1. Zr8Fe3Ni [P422, tetragonal]: HSE06 calculated band-gap energy 0.00 eV
2. TaFeRh2 [P4/mmm, tetragonal], constrained to the TaRuRh2 lattice: HISS magnetic moment 0.67 μB per atom